SCAN gives AlGa3In2N6 (space group Cm) a mixing enthalpy with respect to Cm InGa2N3 and Cm InAl2N3 of -0.262 meV atom⁻¹.

DFT (PBEsol) predicts that Al3GaIn2N6 (space group Cm) (remark: doubtful: it includes the strain energy of another functional's geometry) has a mixing enthalpy with respect to Cm InGa2N3 and Cm InAl2N3 of 0.381 meV atom⁻¹.